crystal & system & theory & remark & log10 of the uptake rate on Mo(110) over that on bare HfO2 (250 °C) & log10 of the uptake rate on Mo(110) over that on bare HfO2 (400 °C) & log10 of the uptake rate on Mo(110) over that on bare HfO2 (550 °C) \\
\hline
bare Mo(110) versus bare amorphous HfO2 & initial uptake of MoOCl4 with no inhibitor, precursor at 10 Pa & transition-state theory on r²SCAN+rVV10 (no better than guessing on published processes) & this method missed its lab check on sticking probabilities; first steps on ideal surfaces, not a film's selectivity; one patch of a glass that a learned potential made; this approach missed its lab check on selectivity; uptake on Mo(110) may be too high; uptake on bare HfO2 may be too high & 0.0 & 0.0 & 0.0 \\